- Ta4N5 [I4/m], O trapped at a vacancy of N, the lowest of the inequivalent N sites, O next to 5 Ta and 1 N: r²SCAN shortest O-Ta interatomic distance 2.24 Å, shortest O-N interatomic distance 2.87 Å, off-centre distance of oxygen from the closest ideal nitrogen site (vacated) 0.03 Å